TASK on r²SCAN geometries gives SiGe (F-43m) with In replacing 1.56% of the Ge atoms (3.7×10²⁰ cm⁻³) (ordered alloy phase, periodic dopants in the neutral charge state, undoped r2SCAN lattice vectors, spin-orbit effects omitted) (remark: not checked against measurements) a penetration of the Fermi level into the valence band of 0.204 eV and a conduction band edge energy measured from the Fermi level of 1.220 eV.

rev-vdW-DF2 predicts that conversion of the ring species cyclo[C(CCH$_3$)CCHCHCH]* to cyclo[C(CCH$_3$)CCCHCH]* with release of H* onto Ni/Si-terminated NiSi(111) (remark: this method missed its lab check) has an activation energy from the adsorbed reactant of 0.77 eV.

HSE06 hybrid DFT gives oxygen-vacancy–nitrogen complex near the interface of an amorphous Al$_2$O$_3$ film on amorphous InGa$_3$Zn$_2$O$_8$ (a-Al$_2$O$_3$ side of interface 2, d = 0.4 Å) (remark: one site in one model; one charge is only metastable; includes a wider rearrangement of the stack; this method missed its lab check) a (+1/0) charge transition level above the a-InGa$_3$Zn$_2$O$_8$ VBM of 3.54 eV.

harmonic transition-state theory on optB88-vdW//rev-vdW-DF2 gives CH$_3$C(CH$_2$)(CH$_3$)N* dissociation into CH$_3$C(CH$_3$)N* and CH$_2$* on Mo(110) (remark: the same calculation in rev-vdW-DF2 missed its lab check on barriers) a log10 of the forward rate constant in s⁻¹ at 200 °C of 8.0, a log10 of the forward rate constant in s⁻¹ at 300 °C of 9.0, a log10 of the forward rate constant in s⁻¹ at 400 °C of 9.7 and a log10(k$_{rev}$/s⁻¹) at 300 °C, per site at unit coverages of 4.8.

ωB97M-V/SMD//B3LYP-D4 with 12 explicit outer waters predicts that the aqueous equilibrium [Zn(H2O)6]²⁺ + CHN4⁻ ⇌ [Zn(CHN4)(H2O)5]⁺ + H2O (ligand, in any protonation state: tetrazolate) (remark: this method missed its lab check; the method's mean absolute error on like measurements is 1.8 log units) has a log10 of the complex formation constant at 25 °C of 5.1 and a standard Gibbs free energy change for the reaction at 25 °C of -29.1 kJ/mol.

rev-vdW-DF2 predicts that *SiClI$_2$ → *SiClI + *I on Mo$_3$Si(110) (Si-terminated) (remark: this method missed its lab check) has an activation energy from the adsorbed reactant of 0.19 eV.

HSE06 on r²SCAN geometries gives an O atom (bonded to 3 In; 2.83 Å from the defect) at an O vacancy holding one H (charge +1; as H on metal; the missing O was bonded to 2 In, 1 Ga and 1 Zn; nearest metals Ga at 1.9 Å, In at 2.4 Å, In at 2.5 Å, Zn at 2.6 Å and In at 3.4 Å) in a-InGaZnO (In:Ga:Zn = 3:1:1) (remark: such values missed their lab check; a learned potential made the glass) a nuclear quadrupole coupling constant C_Q of ¹⁷O of 5.93 MHz.

DFT-LDA predicts that SrTiO$_3$ with the perovskite structure ((111) film clamped to the lattice of SrIrO3, space group Cc, pseudocubic axes a ≤ b ≤ c, single domain at 0 K and fixed strain) (remark: the same calculation in r2SCAN+rVV10 missed its lab check; functionals disagree on how polar it is; seems to include a switch that may be irreversible; the cell is polar, so this may be a frozen ferroelectric's response; r2SCAN+rVV10 missed a lab check of how strain shifts anatase's soft mode; omits the quantum motion that keeps real SrTiO3 non-polar) has an out-of-plane polarization change ΔP$_⊥$ under a field of 1 MV/cm applied in the softer sense of 31.52 μC/cm² and an energy stored per unit volume at a through-thickness field of 1 MV/cm of the softer polarity of 5.33 J/cm³.

r²SCAN with a full core hole gives an O atom (neighbours Zn at 1.90 Å (which has 4 O), Zn at 2.05 Å (4 O), In at 2.14 Å (6 O); 2.98 Å from the defect) at an O vacancy (charge +2; the missing O was bonded to 1 In, 1 Ga and 1 Zn; nearest metals Zn at 2.3 Å, Ga at 2.7 Å, In at 3.0 Å, In at 3.1 Å and Ga at 3.4 Å) in a-InGaZnO (In:Ga:Zn = 2:1:2) (spectrum broadened by 1 eV, photon energies calibrated using the experimental ZnO peak) (remark: such values missed their lab check; a learned potential made the glass) an E$_{onset}$ (O K-edge, σ = 0.25 Mb) of 531.36 eV, an O K-edge XAS centroid (528–548 eV) of 538.09 eV, an O K-edge XANES peak energy (peak 1 of 4) of 533.1 eV, an E$_{peak}$ (O K-edge XAS, 2nd of 4 peaks) of 534.8 eV, a position of the 3rd of 4 oxygen K-edge X-ray absorption peaks of 537.1 eV and an energy of the 4th of 4 peaks in the oxygen K-edge X-ray absorption spectrum of 542.8 eV.

r2SCAN meta-GGA predicts that an O atom (bonded to 1 In, 1 Ga and 2 Zn; 2.83 Å from the defect) at interstitial H (charge -1; as a hydroxyl; nearest metals Zn at 2.4 Å, Zn at 2.5 Å, Zn at 2.5 Å, Ga at 2.7 Å and In at 2.8 Å) in a-InGaZnO (In:Ga:Zn = 5:1:6) (remark: such values missed their lab check; a learned potential made the glass; it may ionize in a larger cell; metals trap two of the electrons, and in HSE06 such forms are almost never as stable as charge +1; includes a lasting rearrangement of the glass) has a nuclear quadrupole coupling constant C_Q of ¹⁷O of -1.73 MHz and an electric field gradient asymmetry parameter of 0.31.

r²SCAN+rVV10 gives planar-constrained hexagonal h-AlN with 4.17% of the cations replaced by Ca and 4.17% by Ti (relaxed lattice parameters and positions (zero stress), one Al$_{44}$Ca$_2$Ti$_2$N$_{48}$ SQS, no configurational averaging) an effective number of nearest neighbors of Al of 4.6, an average bond length of Al of 1.952 Å, an effective number of nearest neighbors of Ca of 5.0, an average bond length of Ca of 2.199 Å, an effective number of nearest neighbors of Ti of 4.8 and an average bond length of Ti of 1.990 Å.

HSE06 hybrid DFT predicts that zirconium-site mercury ($\mathrm{Hg_{Zr}}$) in monoclinic ZrO$_2$ (total magnetic moment 1 μB for q = +1 and 0 μB for q = 0, metastable configuration at q = +1) (remark: such values missed their lab check) has a Franck–Condon energy E$_{FC}$ in final charge state +1, from the ground-state geometry of initial charge state 0 of 0.86 eV, a mean number of phonons emitted (Huang–Rhys factor) on relaxing in charge state +1 from the charge 0 geometry of 23, a ħω_eff, charge state q = +1, along the +1/0 configuration coordinate of 30 meV, a Franck–Condon energy E$_{FC}$ in final charge state 0, from the ground-state geometry of initial charge state +1 of 0.98 eV, a mean number of phonons emitted (Huang–Rhys factor) on relaxing in charge state 0 from the charge +1 geometry of 27 and a ħω_eff, charge state q = 0, along the +1/0 configuration coordinate of 30 meV.

transition-state theory on r²SCAN+rVV10 gives the reaction Ru(tmm)(CO)3 → Ru(tmm)(CO)2* + CO* (Ru(tmm)(CO)3 = tricarbonyl(trimethylenemethane)ruthenium) at a full inhibitor layer of C6H6 (bound by C6H6 → C6H6*; 2.5 per nm²), less one molecule per cell, on clean Ru(0001) surface (lateral cell area 1.57 nm², under 10 Pa of gas) (remark: not checked against measurements; the product can fall back, so it assumes a further step that takes 1 s; with estimated vibrations) a lg(r$_{net}$ / s⁻¹) per site, competing pathways excluded, T = 150 °C of 3.9, a lg(r$_{net}$ / s⁻¹) per site, competing pathways excluded, T = 250 °C of 3.3 and a lg(r$_{net}$ / s⁻¹) per site, competing pathways excluded, T = 350 °C of 2.8.

binary-encounter-Bethe (BEB) theory on Hartree-Fock orbitals with an ωB97M-V threshold gives gaseous AlH3 (name: aluminium trihydride) (remark: not checked against measurements) a σ$_{max}$ (total electron-impact ionization) of 4.81 Å² and an electron energy at which the ionization cross section peaks of 54 eV.

PBE0-D3(BJ)//ωB97X-D3(BJ) predicts that gaseous WFCl5 (name: pentachlorofluorotungsten) (remark: not checked against measurements) has a vertical ionization potential of 10.93 eV, an adiabatic ionisation potential (AIP) of 10.18 eV, a vertical first electron affinity of 3.83 eV, an adiabatic electron affinity of 4.04 eV and a first VDE of the corresponding monoanion of 4.22 eV.

r²SCAN-D4/SMD//B3LYP-D4 with no outer waters predicts that the reaction [Fe(H$_2$O)$_6$]²⁺ + NH$_3$ ⇌ [Fe(NH$_3$)(H$_2$O)$_5$]²⁺ + H$_2$O in aqueous solution (remark: the same calculation in ωB97M-V/SMD missed its lab check; the method's mean absolute error on like measurements is 8.8 log units) has a log10 of the complex formation constant at 25 °C of 4.8.

HSE06 ΔSCF on r²SCAN+rVV10 geometries predicts that a Hf atom (in C8H21HfN2O; bonded to 2 N and O, and to 2 O of the surface) of the adsorbed product of the step O-Hf(NEt2)3* + H2O → O-Hf(NEt2)2(OH)* + HNEt2 (earlier: Hf(NEt2)4 binds at O-H and loses NEt2 as HNEt2) on hydroxylated monoclinic HfO2(-111), with 2.3 terminal OH and 2.3 bridging OH per nm² (coverage 0.76 per nm²) (remark: its lab check passed, but had no case like this; its calibration, in a metal, may not carry over; the product may have lower forms; less sure for a transition metal in a compound) has a Hf 4f7/2 core ionization energy (relative to the vacuum level of the surface with no adsorbate, calibrated using one experimental peak) of 20.89 eV.

PBE0-D3(BJ) predicts that the gas-phase reaction Si(OiPr)4 → Si(OiPr)3 + OiPr (remark: not checked against measurements) has a BDE_298 of 502.9 kJ/mol and an entropy change of the reaction at 298 K and 1 bar of 217 J/(mol K).

HSE06 hybrid DFT predicts that a trivalent germanium center (three Ge-Ge back bonds) plus added fluorine near the (001) Ge/HfO$_2$ boundary (0.4 Å beneath the top (001) surface of Ge in contact with HfO$_2$, interface 1) (remark: one site in one model; the site was built around H, so may be tight; a lower structure may be missing; not checked against measurements) has an energy released on binding a free F atom, with the defect in charge state 0 both before and after of 4.97 eV, an energy required to remove F as a free atom with E$_F$ at the top of the Ge valence band of 4.97 eV, an E$_{bind}$ (isolated F atom reference, E$_F$ = E$_V$ + E$_g$/2 of Ge, > 0 if bound) of 4.71 eV and a dissociation energy to release a free F atom with the Fermi level at the CBM of Ge (positive if bound) of 4.38 eV.

r2SCAN meta-GGA gives the C54 TiSi2(001) / 4 atomic planes of rock-salt TiN(001) / C54 TiSi2(001) junction (listed from the bottom up, matched at 5:12:5 surface cells, strained by up to 3.9%, each crystal's close-packed rows turned from the last one's by 15° then 15°, with a the shortest axis and c the longest) (remark: an idealized interface) a d$_{interlayer}$ (TiN/top TiSi$_2$) of 2.48 Å, a shortest N–Si interatomic distance at the upper TiSi$_2$/TiN interface of 2.88 Å, a shortest N–Ti interatomic distance at the upper TiSi$_2$/TiN interface of 2.11 Å, a shortest Ti–Si interatomic distance at the upper TiSi$_2$/TiN interface of 2.60 Å and a shortest Ti-Ti distance (between the TiN and the upper TiSi2) of 2.73 Å.

r²SCAN+rVV10 predicts that a Cl atom (bonded to Si; accepting an H bond from N) of intact adsorbed SiH2Cl2 on NH$_2$/NH-terminated a-Si$_3$N$_4$ (4.3 NH$_2$ nm⁻², 4.3 NH nm⁻²) (coverage = 0.86/nm2) (remark: one small patch, and a learned potential made the glass; the surface is metastable, as it has a lower form) has a length of the Cl–Si bond of 2.22 Å, a H-to-acceptor distance in the hydrogen bond received from nitrogen of 2.46 Å and a height h above the top non-H atom of the adsorbate-free slab of 1.1 Å.

r²SCAN-D4/SMD//B3LYP-D4 gives the formation of SiH$_3$(OH) and SiH(OH)$_3$ from H$_2$O and SiH(OH)$_2$(OSiH$_3$) in aqueous solution (1 M undissociated species in pure water, implicit solvent only) (remark: checked against only a few measurements) a ΔG at 25 °C of 3.9 kJ/mol.

HSE06 on r²SCAN geometries gives an O atom (bonded to 2 In, 1 Ga and 1 Zn; to 1 In, 1 Ga and 1 Zn without the defect; 3.10 Å from the defect) at an O vacancy (charge 0; the missing O was bonded to 1 In, 1 Ga and 2 Zn; nearest metals Zn at 1.7 Å, Ga at 1.8 Å, Zn at 2.3 Å, In at 2.4 Å and Zn at 2.9 Å) in a-InGaZnO$_4$ cooled at a rate of 3 × 10¹² K/s (remark: such values missed their lab check; a learned potential made the glass; the sign means little, as η is near 1) a nuclear quadrupole coupling constant C_Q of ¹⁷O of 3.13 MHz.

r²SCAN on HSE06 geometries gives a boron vacancy ($\mathrm{V_{B}}$) in c-BN (charge 0, spin 3/2, about Td symmetry, nucleus: B with 4 N at 1.52 to 1.58 Å, 1.52 Å from the atom with the most spin, mean of 12 alike) a N↑ − N↓ in the atom's Voronoi cell of -0.007 electrons.

r2SCAN meta-GGA predicts that an O atom (bonded to 3 Ga; 3.71 Å from the defect) at interstitial H (charge +1; as a hydroxyl; nearest metals Ga at 2.4 Å, Ga at 2.5 Å, Ga at 2.6 Å, Ga at 2.6 Å and Ga at 2.7 Å) in amorphous-phase Ga$_2$O$_3$ (remark: not checked against measurements; a learned potential made the glass; without the cell's charged background, about 0.2 eV higher per unit of positive charge; with the core hole its sign may differ) has an initial-state oxygen 1s core-electron binding energy minus its mean value in the film without defects of 0.20 eV and an initial-state ΔBE(O 1s) vs. the same atom without the defect of 0.13 eV.

r²SCAN+rVV10 gives the reaction O-InMe2* + H2O → O-InMe(OH)* + CH4 (co-reactant's ligand exchange; following O-H* + InMe3 → O-InMe2* + CH4; the grafted In is bonded to one O and one OH of the surface) on hydroxylated In$_2$O$_3$ (bixbyite) (111), 3.4 bridging OH/nm^2 (1.78 nm² simulation cell) an In-O bond length of the newly formed bond in the product of 2.07 Å.

PBEsol ΔSCF on r²SCAN+rVV10 geometries gives a C atom (in C4H9O; bonded to 3 H and C) of reacted butanal (turned into C4H9O (with H from the slab, on Si)) on Si0.5Ge0.5(100)-(2×1), with one H on each dimer atom (coverage 0.82 per nm²) (remark: not checked against measurements; one random arrangement of the alloy; other products may be lower) a core-level C 1s binding-energy shift (relative to C bonded to 3 H and C in gaseous butanal) of -1.41 eV.

CCSD(T)//ωB97X-D3(BJ) gives electron ionization of gaseous La(SiH$_3$)$_3$ with neutral loss of La(SiH$_3$)$_2$ to leave SiH$_3$⁺ and 2 free electrons (remark: not checked against measurements) a thermochemical onset at 0 K of 10.41 eV.

r2SCAN meta-GGA predicts that an O atom (bonded to 4 Zn; 3.21 Å from the defect) (the lower in coupling of 2 such) at an O vacancy (charge 0; the missing O was bonded to 4 Zn; nearest metals Zn at 1.7 Å, Zn at 1.9 Å, Zn at 2.1 Å, Zn at 2.8 Å and Zn at 2.9 Å) in indium zinc oxide (amorphous, 1 In per 5 Zn) (remark: such values missed their lab check; a learned potential made the glass; it may ionize in a larger cell; the sign means little, as η is near 1) has a nuclear quadrupole coupling constant C_Q of ¹⁷O of -1.82 MHz and an electric field gradient asymmetry parameter of 0.96.

scalar-relativistic CCSD(T) predicts that an isolated pair of neutral Cl and Ge atoms (lowest electronic state found, relative to the separate atoms) (remark: not checked against measurements) has an interaction energy at a separation of 1.5 Å of 6.284 eV, an interaction energy at a separation of 1.6 Å of 2.142 eV, an interaction energy at a separation of 1.8 Å of -2.135 eV and an interaction energy at a separation of 2 Å of -3.630 eV.

rev-vdW-DF2 gives the sublimation 1/2 Zn2(C5Me5)2(s) → ZnC10H15(g) (molecular solid, space group: P$\bar{1}$, formula units per primitive cell: 2) (remark: this method missed its lab check on differences between like compounds) a zero-point energy difference (gas − solid) of -5.3 kJ/mol.

rev-vdW-DF2//r²SCAN+rVV10 predicts that the reaction C2H4(g) → C2H4* (addition to dangling bonds; one C atom bonds to each site) at two neighbouring atoms of a step's edge (bare C and bare C) on stepped 4H-SiC(0001) surface with bilayer steps, H-terminated except at the reaction site (2.62 nm² simulation cell) (remark: not checked against measurements) has a reactant adsorption energy (negative if bound) of -0.23 eV and an E(product) − E(separated reactants) of -3.24 eV.